Calculated properties

Crystal & Symmetry & System & Theory & Result \\
\hline
melt-quenched amorphous Sb16Te69Se15 & - & - & r2SCAN with HSE06's shift & calculated Tauc gap 0.812 eV; n(1550 nm) 4.252 \\
Ni5Pt6Ga & Immm & - & r2SCAN + spin-orbit coupling & m_orb(Ga) for M ∥ a -0.004 μ_B; orbital contribution to the Ga magnetic moment with spins oriented along the c axis -0.004 μ_B \\
copper aluminum sulfide CuAlS2 & P-4m2 & gadolinium substituting for copper, in the growth that favours it most & r2SCAN with HSE06 band edges & defect formation energy of the +2 charge state for E_F at the valence band edge 0.77 eV \\
FeCo6Ni5 & Immm & - & r2SCAN + spin-orbit coupling & m_orb(Fe) for M ∥ b 0.051 μ_B; m_orb(Fe) for M ∥ a 0.058 μ_B \\
stannite HgCu2GeS4 & - & - & DFT (r2SCAN) & Hg quadrupolar coupling magnitude 106 MHz; max. NQR freq. (Hg) 53.1 MHz \\
Cu-Ag-Au-Zn compound CuAgAuZn3 & P21/m & Au-197 Mossbauer data & DFT (r2SCAN) & ΔE_Q(Au) 1.04 mm/s; V_zz at the Au nucleus 8.76 ×10²¹ V/m²; asymmetry parameter of the electric field gradient at Au 0.85 \\
La-Mg-Pd-Au compound La3Mg3PdAu2 & P-62m & - & DFT (r2SCAN) & V_zz at the Au nucleus 30.4 ×10²¹ V/m²; asymmetry parameter of the electric field gradient at Au 0.00; Au quadrupolar coupling magnitude 403 MHz; max. NQR freq. (Au) 201 MHz \\
Ca2Pt4Ga3Sn & P-4m2 & - & DFT (r2SCAN) & shear modulus 34.0 GPa; Young's modulus E 92.8 GPa; Ranganathan–Ostoja-Starzewski anisotropy index 0.40 \\
AuSbSe & Pc & 197Au Mössbauer spectrum & r2SCAN+rVV10 & ΔE_Q(Au) 2.79 mm/s; V_zz at the Au nucleus 25.8 ×10²¹ V/m²; asymmetry parameter of the electric field gradient at Au 0.34 \\
O2RhF6 & P-1 & - & r2SCAN+rVV10 & NN O–O separation 1.17 Å; shortest Rh–F bond length 1.83 Å \\
Hf-Mn-Pt compound Hf3Mn2Pt & P4/mmm & - & DFT (r2SCAN) & V_zz at the Pt nucleus -27.3 ×10²¹ V/m²; asymmetry parameter of the electric field gradient at Pt 0.00 \\
MgIrPdGa & Pmmm & - & DFT (r2SCAN) & V_zz at the Ir nucleus -4.73 ×10²¹ V/m²; asymmetry parameter of the electric field gradient at Ir 0.05 \\